Calculated properties

Calculations on the gas-phase ion-pair formation e⁻ + TiCp2Me2 → TiCpMe2⁺ + Cp⁻ + e⁻ with r²SCAN-D4//ωB97X-D3(BJ) (remark: not checked against measurements) yield a thermodynamic threshold (T = 0 K) of 7.96 eV.
With PBEsol + Boltzmann transport with electron-phonon scattering, we obtain for D022 Ni₃Nb (remark: the same calculation in r2SCAN missed its lab check on Hall coefficients for a constant mean free path) an ordinary low-field Hall coefficient R_H for B ∥ a at 295 K (negative for electrons) of 1.62 ×10⁻¹⁰ m³/C, an ordinary weak-field Hall coefficient at 295 K with the field along the c axis (negative for electron-like carriers) of 2.31 ×10⁻¹⁰ m³/C, an orientation-averaged normal Hall coefficient at 295 K (low field, negative for n-type conduction) of 1.85 ×10⁻¹⁰ m³/C and a phonon-limited Hall mobility at 295 K from direction-averaged transport coefficients of 17 cm² V⁻¹ s⁻¹.
With harmonic transition-state theory on r²SCAN+rVV10//rev-vdW-DF2, we obtain for cyclo[CCCH₂CHCCHCHCH₂]* + O* → cyclo[CCCH₂CHCCCHCH₂]* + OH* on Rh(211) (remark: the same calculation in rev-vdW-DF2 missed its lab check on barriers; the slab's lower magnetic state isn't used) a log10 of the site-normalized forward rate constant in s⁻¹ at unit coverages, 200 °C of 0.4, a log10 of the site-normalized forward rate constant in s⁻¹ at unit coverages, 300 °C of 2.6, a log10 of the site-normalized forward rate constant in s⁻¹ at unit coverages, 400 °C of 4.2 and a common logarithm of the rate constant of the back reaction in s⁻¹ per site, at 300 °C and unit coverages of -1.8.
With r²SCAN, we obtain for the Σ3 (441)/(225)[1-10] asymmetric tilt grain boundary in rock-salt MgO a nearest-neighbour Mg–Mg distance of 2.54 Å, a shortest Mg–O separation of 1.87 Å and a nearest-neighbour O–O distance of 2.71 Å.
With PBEsol on HSE06 geometries, we obtain for C incorporated on the Si sublattice next to a vacancy on the N sublattice in β-silicon nitride (charge -2, spin 1/2, on the N site with 3 Si at a mean 1.74 Å, about C1 symmetry, nucleus: Si with 4 N at 1.72 to 1.77 Å, 3.05 Å from the atom with the most spin) (remark: the isotropic part lacks core polarization) an isotropic hyperfine interaction with the ²⁹Si nucleus of -29.6 MHz and an anisotropic part b of the silicon-29 hyperfine interaction (where A∥ = a + 2b) of -2.83 MHz.
With optB88-vdW//rev-vdW-DF2, we obtain for the reaction Co(tmeda)Cl* → CoCl* + tmeda* on Co/Si-terminated CoSi(100) precovered with 15.4 Si per nm² (1.56 nm² cell, tmeda: tetramethylethylenediamine) (remark: this method puts whole depositions too far uphill; the surface itself rearranges; an adsorbed state may be short-lived; the layer rearranges into a higher form than its reference, and a lower one may exist; the layer is metastable) a reaction energy relative to isolated adsorbed species, without coadsorbate interactions of -0.06 eV.
Calculations on the reaction Si-O + H2O → Si-OH + H-O of one molecule with one Si-O bond in OSG (SiCOH) with one methyl group per three Si atoms (modeled as Si₃₀C₁₀O₅₅H₃₀) (at one 1.6 Å bond picked as typical, with the attacked Si bonded to 4 O, and the leaving O to 2 Si at an angle of 145° to the bond, at the transition state) with r²SCAN+rVV10 (remark: the glass is a bond-switching model) yield an imaginary frequency (rest of the glass fixed) of 759 cm⁻¹, a Si–O distance (attacked atom to leaving atom) of 1.91 Å, a distance from the molecule-derived O to the attacked Si site of 1.75 Å, a distance between the attacking molecule's oxygen and the transferring hydrogen of 1.25 Å and a r(leaving O···transferred H) of 1.17 Å.
Calculations on the reaction star-C4* → CCC* + C* on Al-terminated θ-CuAl2(001) (star-C4: three bare carbon atoms around a fourth) with optB88-vdW//rev-vdW-DF2 (remark: the same calculation in rev-vdW-DF2 missed its lab check; the surface itself rearranges) yield a forward barrier E_a,fwd, referenced to the adsorbed reactant of 0.57 eV.
Calculations on *CHC(O)CHC(C)O + *O → *CC(O)CHC(C)O + *OH on Mo(111) with optB88-vdW//rev-vdW-DF2 (remark: the same calculation in rev-vdW-DF2 missed its lab check) yield an E_a relative to separately adsorbed reactants of 1.22 eV.
Calculations on a free-standing (010)-oriented film of polar orthorhombic HfO₂ (Pmn21, 2 cation layers thick) (indexed on a 3.4 × 5.1 × 3.8 Å cell, bare) with r²SCAN+rVV10 (remark: not checked against measurements) yield a cation interlayer distance d_1,2, counted from the surface and averaged over the two sides of the slab of 2.465 Å.
Calculations on B incorporated on the Si sublattice next to Mg incorporated on the Si sublattice in alpha-quartz silicon dioxide (charge -1, C1 symmetry, local vibrational mode: the 2nd highest of 4) with r²SCAN yield a fractional contribution of the defect's boron atom to the kinetic energy of the mode of 0.55, a fraction of the mode's kinetic energy on one O atom 1.37 Å from the defect B atom of 0.17, a KE(O)/KE(mode) for O at 1.36 Å from defect B (higher ratio of 2 such atoms) of 0.14, a mode kinetic energy fraction on O at 1.36 Å from the defect B atom (lower value of 2 such neighbors) of 0.04 and a tilt of the defect B atom's oscillation direction away from the c-axis of 65 °.
Calculations on N_i in an m-ZrO₂(010) stack with TiN(001) electrodes on both sides (2.0 Å from the electrode's outer plane at interface 1, 9.2×10¹³ per cm²) with HSE06 (remark: one site in one model; the defect moves or rebonds away from this site; not checked against measurements) yield a ΔE_f at the gate-electrode Fermi level, N₂ molecules as reference of -2.59 eV.
With r²SCAN with semicore states, we obtain for an O atom (bonded to 4 Zn at 1.87 to 2.11 Å) in amorphous indium zinc oxide with an atomic In:Zn ratio of 1:5 (defect-free, quenched sample 1) (remark: such values missed their lab check; a learned potential made the glass) a C_Q(¹⁷O) of -2.49 MHz.
Calculations on gaseous VH3 (name: vanadium trihydride) with ωB97M-V//ωB97X-D3(BJ) (remark: spin-contaminated) yield a V(3d) character of the hole left by vertical ionisation of 98 % and an rms radius of the hole orbital for vertical ionization of 0.8 Å.
With a mean-field microkinetic model on optB88-vdW//rev-vdW-DF2 (worse than guessing on published processes), we obtain for thermal ALD of RhSi on Si-terminated MnP-type RhSi(011) (axes b < a < c) from [RhCl(CO)2]2, then Si3H8 (doses: 10 Pa for 2 s then 100 Pa for 10 s, with 5 s purges) (remark: this model missed its lab check; growth from the precursor alone may be false; the model has no sink for the precursor's carbon, so any that stays limits growth; no sign that the precursor is stable; some by-products' volatility is assumed; saturation is unsure, as dense layers rebuild the surface; a dose's limit may be the assumed depth at some temperatures) an ALD window upper limit (scan range 50–400 °C) of 350 °C.
With r²SCAN + T-matrix and Boltzmann transport, we obtain for Sn incorporated on the P sublattice in zinc-blende aluminium phosphide (charge -1, no free-carrier scattering, 1e20 defects/cm³) (remark: this method missed its lab check on dopants that give free carriers; the defect's scattering is probably a little low) a phonon thermal conductivity at 200 K of 58.4 W m-1 K-1, a phonon thermal conductivity at 400 K of 34.5 W m-1 K-1 and a phonon thermal conductivity at 600 K of 24.9 W m-1 K-1.